DFT results

Within r2SCAN molecular dynamics, one impact of a neutral 15 eV Ar atom on Si(100)-(2×1), with one F on each dimer atom (incident along the normal, on a line that passes 1.31 Å from Si 2.5 Å below the top and 0.63 Å from Si 3.9 Å below the top, slab at 0 K, depths below the host's highest atom, negative above it) (remark: one trajectory, not a mean) is found to have a net potential-energy increase ΔEp after 48.8 fs of 2.25 eV, a net potential-energy increase ΔEp after 57.7 fs of 5.06 eV, a net potential-energy increase ΔEp after 68.5 fs of 7.98 eV, a net potential-energy increase ΔEp after 82.6 fs of 9.12 eV, a net potential-energy increase ΔEp after 157.6 fs of 7.70 eV and a net potential-energy increase ΔEp after 211.6 fs of 5.08 eV.
Within r2SCAN molecular dynamics, one impact of a neutral 8 eV He atom on bare W(100) slab (θ = 0° from the surface normal, impact parameter b = 0.93 Å (W, top layer) and 1.44 Å (W, depth 1.5 Å), T_slab = 0 K, depth = 0 at the topmost host atom, negative above) (remark: one trajectory, not a mean) is found to have a net potential-energy increase ΔEp after 19.6 fs of 2.13 eV, a net potential-energy increase ΔEp after 23.6 fs of 2.87 eV, a net potential-energy increase ΔEp after 32 fs of 1.05 eV, a net potential-energy increase ΔEp after 39.1 fs of 0.43 eV, a net potential-energy increase ΔEp after 42.5 fs of 0.29 eV and a net potential-energy increase ΔEp after 49.4 fs of 0.20 eV.
Within r2SCAN molecular dynamics, one impact of a neutral 4 eV Xe atom on bare Pt(111) (incident at 45° from the normal, on a line that passes 1.63 Å from Pt at the top and 1.95 Å from Pt at the top, slab at 0 K, depths below the host's highest atom, negative above it) (remark: one trajectory, not a mean) is found to have a net potential-energy increase ΔEp after 159.9 fs of 1.65 eV, a net potential-energy increase ΔEp after 171.9 fs of 1.62 eV, a net potential-energy increase ΔEp after 243.9 fs of 1.07 eV, a net potential-energy increase ΔEp after 315.9 fs of 0.90 eV, a net potential-energy increase ΔEp after 387.9 fs of 0.44 eV and a net potential-energy increase ΔEp after 459.9 fs of 0.66 eV.
The recoil ejection of HfF from the surface of amorphous HfO2 with 6.7 OH per nm², then modified (OH replaced by F: 0.8 per nm²) (kick along the outward normal to the group HfF as a whole, which has 6 Hf-O bonds to the surface and whose Hf lies 1.67 Å below the highest atom, 1.19 nm² cell at 0 K, one trajectory after a recoil of 15.4 eV) was studied in r2SCAN molecular dynamics (remark: may be off, as the trajectory didn't conserve energy well; the fragment may still share charge with the slab where its flight was stopped; a learned potential made the glass), where its net potential-energy increase ΔEp after 13.3 fs equals 1.51 eV, its net potential-energy increase ΔEp after 28.3 fs equals 3.21 eV, its net potential-energy increase ΔEp after 44.8 fs equals 4.37 eV, its net potential-energy increase ΔEp after 64.3 fs equals 6.51 eV, its net potential-energy increase ΔEp after 82.3 fs equals 7.58 eV and its net potential-energy increase ΔEp after 107.8 fs equals 8.20 eV.
Within r2SCAN molecular dynamics, one impact of a neutral 48 eV Ar atom on graphite(0001) slab (0° off-normal, 0 K slab, initial line of flight 0.08 and 1.36 Å from two C atoms of the top layer, depth z positive into the slab from the outermost host atom) (remark: one trajectory, not a mean) is found to have a net potential-energy increase ΔEp after 0.9 fs of -0.03 eV, a net potential-energy increase ΔEp after 5.1 fs of 0.20 eV, a net potential-energy increase ΔEp after 9.4 fs of 2.30 eV, a net potential-energy increase ΔEp after 14 fs of 11.11 eV, a net potential-energy increase ΔEp after 18.3 fs of 21.97 eV and a net potential-energy increase ΔEp after 20.5 fs of 21.92 eV.